Calculated properties

CoNa2F6 (P42/mnm) by PBE+U -> E_form -2.46 eV atom⁻¹